{"compound": "indium aluminum antimonide (InAl3Sb4)", "space_group": "Cm, #8", "system": "(010) facet, d_slab = 6.6 Å", "method": "r²SCAN", "electron affinity χ [eV]": 4.73}
{"compound": "Cd3Se2Te", "space_group": "Imm2, #44", "system": "(010) facet, d_slab = 19.8 Å", "method": "r²SCAN", "electron affinity χ [eV]": 4.40}